{"compound": "ordered Ge0.5Si0.5S2", "space_group": "I-4", "system": "As_S, on 1 of 20 sublattice sites", "method": "GGA-PBEsol", "substitutional energy [eV]": 1.83}
{"compound": "WSiC2", "space_group": "R3m", "system": "(11-20) surface, 9.3 Å film", "method": "GGA-PBE", "remark": "doubtful: it includes the strain energy of another functional's geometry", "specific surface energy [J m-2]": 1.94}
{"compound": "InAs", "system": "(110) slab, ~9 Å thick, outermost As replaced by N", "method": "HSE06@PBE", "remark": "doubtful: the gap is so narrow that the bands may be crossed or inverted", "calculated band gap [eV]": 0.08}
{"compound": "Li3AuH4O4", "space_group": "Cm", "method": "PBE+D3(BJ)", "a-axis lattice constant [Å]": 10.57, "unit-cell parameter b [Å]": 6.554, "unit-cell parameter c [Å]": 3.075, "calculated density [g cm⁻³]": 4.458, "nearest-neighbor distance averaged over all atoms [Å]": 1.324, "∠(a, c) of the conventional cell [degrees]": 90.30}
{"compound": "Cd4HgS5", "space_group": "R3m", "method": "PET-OMat-S+D3(BJ) (machine-learned potential)", "volume per atom [Å³/atom]": 25.3}
{"compound": "CrB4", "space_group": "Immm", "system": "(110)-oriented surface, t_film = 7.3 Å", "method": "GGA-PBEsol", "remark": "doubtful", "specific surface energy [J m-2]": 2.68}
{"compound": "Ag6AlSn", "space_group": "Pmm2", "system": "neutral V_Sn, cell size N_atoms = 32", "method": "GGA-PBE", "average DOS within approximately ±0.4 eV of the Fermi level [states/eV per atom]": 0.323}
{"compound": "SnSiC2", "space_group": "R3m", "system": "(11-20) surface, 8.3 Å film", "method": "GGA-PBEsol", "specific surface energy [J m-2]": 2.08}